Computed values

Compound; Symmetry; Case; Theory; Remark; ¹⁴N principal hyperfine coupling constant (smallest in magnitude) [MHz]; Principal component of A(¹⁴N) with the second-largest magnitude [MHz]; Largest-magnitude principal value of the ¹⁴N hyperfine tensor [MHz]; Core-polarization correction to the ¹⁴N Fermi-contact hyperfine coupling [MHz]
wurtzite aluminum nitride; P6_3mc; ruthenium replacing aluminum (Ru_Al), charge +2, spin 1/2, about Cs symmetry, nucleus: N with 1 Ru at 1.89 Å and 3 Al at 1.95 to 1.97 Å, 1.89 Å from the atom with the most spin, mean of 2 alike; HSE06 hybrid DFT; -; -2.82; -4.56; 6.46; -1.82
hexagonal GaN; -; Tc on the Ga site, charge +1, spin 1/2, about Cs symmetry, nucleus: N with 1 Tc at 1.92 Å and 3 Ga at 1.98 to 2.01 Å, 1.92 Å from the atom with the most spin; HSE06 hybrid DFT; -; 3.17; -3.93; -4.96; -1.38
β-silicon nitride; -; niobium replacing silicon (Nb_Si), charge 0, spin 1/2, about Cs symmetry, nucleus: N with 2 Si at 1.71 Å and 1 Nb at 2.02 Å, 2.02 Å from the atom with the most spin; HSE06 hybrid DFT; -; 3.71; -3.83; -4.24; -2.14
c-boron nitride; -; complex of sulfur replacing nitrogen and carbon replacing boron (S_N–C_B), charge +1, spin 1/2, about C3v symmetry, nucleus: N with 4 B at 1.54 to 1.56 Å, 3.68 Å from the atom with the most spin, mean of 3 alike; HSE06 hybrid DFT; -; 4.94; 4.97; 5.73; -0.09
MgO; Fm-3m; N on O's site next to interstitial H, charge -1, spin 1/2, about Cs symmetry, nucleus: N with 6 Mg at 2.03 to 2.06 Å, part of the defect, 3.43 Å from the atom with the most spin; HSE06 hybrid DFT; this charge is never the stable one; -0.16; -0.36; -0.38; 0.05
HZO; Pc; complex of yttrium replacing zirconium and nitrogen replacing oxygen (Y_Zr–N_O), polar orthorhombic phase, Hf and Zr in alternate (001) planes, charge +1, spin 1/2, on the O site with 2 Hf and 1 Zr at a mean 2.11 Å, about C1 symmetry, nucleus: N with 1 O at 1.36 Å, 2 Hf at 2.16 to 2.23 Å and 1 Y at 2.62 Å, part of the defect and with the most spin; HSE06 hybrid DFT; -; -12.3; -14.6; 91.1; -34.4